CdPO$_{3}$, atomically thin sheet by GGA-PBE → EA 6.25 eV
ordered SnS$_{0.5}$Se$_{0.5}$ (Pmc2$_{1}$), atomically thin sheet, 3-layer by GGA-PBE (remark: doubtful) → EA 3.79 eV
ordered Hf$_{0.5}$Ti$_{0.5}$O$_{2}$(100) surface (I$\bar{4}$m2), 5.8 Å thick by rSCAN → EA 3.97 eV
ordered InSe$_{0.5}$S$_{0.5}$ (R3m), atomically thin sheet, 4-layer by PBE+D3(BJ) (remark: doubtful) → EA 5.20 eV